Formula  Space group  System  Functional  Remark  Result  expt.
monoclinic NaH2I  P2_1/m  Te_I, 1 in 8  DFT (LDA)  -  calculated widest gap near the Fermi level 3.371 eV; calculated gap between filled and empty levels 0.000 eV  -
BaIr2Sn2  P4/nmm  (100) surface, 6.8 Å film  r2SCAN+D3(BJ)-ATM  -  work function 3.50 eV  -
tetragonal silver indium disulfide  -  -  DFT (r2SCAN)  -  energy of formation -0.58 eV per atom  -
tetragonal ZrNiGe2  P4/nmm  -  DFT (r2SCAN)  -  density of states within about 0.4 eV of the Fermi level 0.624 states/eV per atom  -
cubic CrAsSe  P2_13  neutral H_i, 24-atom cell, from the pure elements  DFT (r2SCAN)  -  defect formation energy 1.09 eV  -
monoclinic AgAuTe  C2/m  S_Te, 25% S  vdW-DF3-opt2  -  density of states within about 0.4 eV of the Fermi level 0.184 states/eV per atom  -
Sr2B4SnPbS12  P-1  -  CAM-B3LYP  doubtful: it includes the strain energy of another functional's geometry  energy of mixing from SrB2PbS6 and SrB2SnS6 in the R-3 structure 2.020 meV/atom  -
hexagonal Sc4InSnC2  P-6m2  -  SevenNet-0 (machine-learned potential)  -  energy of formation -0.68 eV per atom  -
tetragonal Ca9In4(101) slab  I4/m  9.8 Å film  DFT (PBEsol)  -  work function 2.69 eV  -
tetragonal Ag8Sn  I4/mmm  -  DFT (PBEsol)  -  density of states within about 0.4 eV of the Fermi level 0.271 states/eV per atom  -
tetragonal ordered TiIn0.8Al0.2(101) slab  P4/mmm  8.7 Å film  DFT (PBEsol)  -  density of states within about 0.2 eV of the Fermi level 1.135 states/eV per atom  -
Fe2CoPt  I-4m2  (100) surface, 3.6 Å film  DFT (r2SCAN)  -  surface energy 2.20 J/m²  -
trigonal NbSnS2Se2  P-3m1  Fe_Sn, 1 in 4  hybrid DFT (HSE06)  doubtful  spin polarisation near the Fermi level 24.84 %; net spin moment of the cell 1.256 μB  -
trigonal Cu8In3Sn  P3m1  neutral V_In (next to 12 Cu and 4 In), 36-atom cell, from the pure elements  DFT (PBEsol)  -  defect formation energy 0.37 eV  -
tetragonal Hf2IrSi2(100) slab  P4/mbm  6.2 Å film  DFT (PBEsol)  -  surface energy 2.34 J/m²  -
cubic MgIrRhAl(110) slab  F-43m  8.5 Å film  DFT (r2SCAN)  -  surface energy 2.17 J/m²  -
calcium carbonate-IIIb(100) slab  -  8.7 Å film  HISS  doubtful: it includes the strain energy of another functional's geometry  surface energy 0.42 J/m²  CaCO3 (R-3c): surface energy = 0.23 J/m² (experimental)
monoclinic Rb2Na2ThO4  C2/m  neutral V_O (3-fold site), 27-atom cell, from the pure elements  MACE-MPA-0+D3(BJ) (machine-learned potential)  -  defect formation energy 5.50 eV  -
triclinic SrCa3Rh  P-1  neutral V_Ca (10-fold site), 30-atom cell  DFT (PBEsol)  -  density of states within about 0.4 eV of the Fermi level 0.695 states/eV per atom  -
cubic copper(I) tetracyanoborate (CuBC4N4)  P-43m  Al_Cu, 1 in 4  HSEsol  -  net spin moment of the cell 2 μB; largest spin moment on one atom 0.083 μB  -
orthorhombic ordered Ge2.5Si4.5C  Pmm2  neutral Cu_i, 32-atom cell, from the pure elements  DFT (r2SCAN)  -  defect formation energy 1.80 eV  -
hexagonal TiNi2(10-10) slab  P6_3/mmc  8.1 Å film  HSE03  -  density of states within about 0.2 eV of the Fermi level 0.922 states/eV per atom  -
rhombohedral platinum(IV) selenide (PtSe2)  R-3m  two-dimensional (2D) nanosheet, 2 layers  v2-sregTM  -  ionization potential 5.46 eV  -
monoclinic RuBi2O6  C2/m  S_Bi (8-fold site), 1 in 8  r2SCAN+rVV10  -  density of states within about 0.4 eV of the Fermi level 0.358 states/eV per atom  -